Computed values

Formula & Space group & Case & Theory & Remark & Result \\
\hline
HfSnO$_{4}$(100) surface & #65 & 13.7 Å thick film & HSE06@PBE & - & conduction band minimum below the vacuum level 5.7 eV \\
Li$_{3}$PSeS$_{3}$ & #8 & - & DFT (PBE) & - & density 2.261 g/cc; ⟨d$_{NN}$⟩ 2.233 Å; a-axis lattice constant 8.048 Å; length of lattice vector b 8.042 Å; c 6.488 Å; conventional unit-cell parameter β 127.5 ° \\
GeSi$_{3}$O$_{8}$ & #5 & Sb replacing Si (SbSi) (site 2 of 2), 1 in every 6 substituted & DFT (PBEsol) & - & a-axis lattice constant 7.340 Å; length of lattice vector b 6.939 Å; c 7.352 Å; avg. dopant–NN distance (4 neighbors) 1.976 Å \\
FeCo$_{7}$ & #187 & - & DFT (PBEsol) & - & average volume per atom 10 A^3/atom \\
CuAu-ordered Ga2SbAs & P-4m2 & neutral Cu interstitial, 32-atom cell & DFT (PBEsol) & - & largest displacement of a host atom 0.127 Å \\
Rb$_{2}$Hg$_{7}$ & #164 & - & optB86b-vdW & - & average volume per atom 31 A^3/atom \\
InGaAlP$_{3}$ & #44 & - & DFT (PBEsol) & doubtful & electron band mass 0.17 m_e \\
tetragonal Cu$_{2}$CdGeSe$_{4}$ & - & - & PET-MAD-S 1.6 (machine-learned potential) & - & formation enthalpy -0.4 eV/atom \\
C11b Cr$_{2}$Al(100) surface & #139 & 4.4 Å thick film & r2SCAN meta-GGA & doubtful & surface energy γ 3.2 J/m2 \\
CoIr3Si4 & Pm & - & DFT-LDA & - & average volume per atom 13 A^3/atom \\
NbMo$_{2}$(100) surface & #69 & 6.3 Å thick film & RPBE & doubtful: it includes the strain energy of another functional's geometry & surface energy γ 3.1 J/m2 \\
Y$_{2}$Al$_{3}$SnSi(010) surface & #8 & 8.2 Å thick film & PET-OMAD-S (machine-learned potential) & - & surface energy γ 1.1 J/m2 \\
Bh CoPt(11$\bar{2}$0) surface & #187 & 6.7 Å thick film & DFT (PBEsol) & - & ⟨d$_{NN}$⟩ 2.464 Å; film thickness measured between the outermost atomic centers 5.309 Å; min. internuclear distance 2.365 Å \\
Sb2STe2 & - & sheet & DFT (PBEsol) & doubtful & conduction band minimum below the vacuum level 4.9 eV \\
ZrTe$_{2}$ & #164 & Br replacing Te (BrTe), -0.75% (0001) epitaxial strain, dopant fraction 1/18 & PBE+D3(BJ) & - & a-axis lattice constant 3.846 Å; c 6.581 Å; avg. dopant–NN distance (3 neighbors) 2.802 Å; relative change in volume per atom 0.231 % \\
TiWCN & P3m1 & - & r2SCAN meta-GGA & doubtful: it includes the strain energy of another functional's geometry & formation enthalpy -0.8 eV/atom \\